Task: estimate the r2SCAN meta-GGA result for GeZnO2 (space group R-3m).
Answer: electron effective mass m* 0.40 m_0

Task: estimate the rev-vdW-DF2 result for PtNbS2Se2 (space group C2/m).
Answer: density of states within about 0.2 eV of the Fermi energy 0.593 states/eV per atom

Q: What does r2SCAN meta-GGA give for TaTiGeSi3 (space group C222)?
A: The mean atomic volume is 14.6 Å³ per atom.

Task: estimate the optB88-vdW result for GeSnO3 (space group Amm2).
Answer: mh* (harmonic average over directions) 2.250 m_0

Task: estimate the DFT (PBE) result for Sn2GeTe3 (space group P-3m1) (under uniaxial strain of +2.4% in the [1-100] direction).
Answer: mean atomic volume 31.8 Å³ per atom

Task: estimate the r2SCAN meta-GGA result for calcite-type ZnCO3 (biaxially strained by +1.6% in the (0001) plane).
Answer: lowest zone-center optical phonon frequency (negative if imaginary) 147.4 cm⁻¹, orientationally averaged electronic relative permittivity εr,∞ 3.245, static refractive index n(0) averaged over directions 1.801 and extraordinary minus ordinary refractive index -0.239
Experiment gives unstrained ZnCO3 (R-3c) a refractive index of 1.7. Experiment gives unstrained ZnCO3 (smithsonite, R-3c) a size of the birefringence of 0.23 (at 589 nm).

Q: What does DFT (PBEsol) give for Ni2PdCoFe4 (space group Amm2) (biaxially strained by +3% in the (001) plane)?
A: The distance from iron to the furthest atom in its first coordination sphere is 2.704 Å and the (001) out-of-plane strain is -2.361 %.

Q: What does PET-MAD-S 1.6 (machine-learned potential) give for an atomically thin sheet of Sb2Te3?
A: The lowest zone-center optical phonon frequency (negative if imaginary) is 46.56 cm⁻¹.

Q: What does DFT-LDA give for TiNbPb2O6 (space group P4/mmm) (biaxially strained by +3.6% in the (110) plane)?
A: The mean atomic volume is 12.8 Å³ per atom.

Q: What does DFT (PBEsol) give for Zr2Hf3CN4 (space group Immm) (biaxially strained by +2.4% in the (001) plane)?
A: The distance from zirconium to the furthest atom in its first coordination sphere is 2.323 Å and the (001) out-of-plane strain is -1.467 %.

Task: estimate the DFT (PBE) result for a sheet of LiVI4 (remark: not the ground state).
Answer: maximum atom-resolved spin moment 1.896 Bohr magnetons

Task: estimate the PET-OMat-S (machine-learned potential) result for Ti2CoSi (space group F-43m).
Answer: isotropic shear modulus μ (Hill approximation) 45.38 GPa, E_VRH 124.0 GPa, c11 203.7 GPa, c12 129.7 GPa, c44 52.01 GPa and Poisson's ratio (Hill) 0.366

Q: What does DFT (PBE) give for YIn2GaN4 (space group I4/mmm)?
A: The mean atomic volume is 12.8 Å³ per atom.

Task: estimate the r2SCAN meta-GGA result for ordered W0.5Mo0.5O3 (space group P21) (under uniaxial strain of +1.5% in the [100] direction).
Answer: unit-cell parameter a 3.991 Å, calculated density 5.644 g cm⁻³, average nearest-neighbor distance 1.783 Å, min. W–1NN distance 1.761 Å and distance from tungsten to the furthest atom in its first coordination sphere 2.234 Å

Task: estimate the DFT-LDA result for Ga4CdAu (space group Pmn21) (remark: doubtful: the average over energy may be far from the value at the Fermi level itself, and can even change the other way).
Answer: density of states within about 0.4 eV of the Fermi energy 0.332 states/eV per atom

Q: What does r2SCAN meta-GGA give for NiFeMnO4 (space group Imma) (pressure: 7.5 GPa)?
A: The density of states within about 0.4 eV of the Fermi energy is 0.257 states/eV per atom, the spin polarization around the Fermi energy is 99.98 % and the maximum atom-resolved spin moment is 3.747 Bohr magnetons.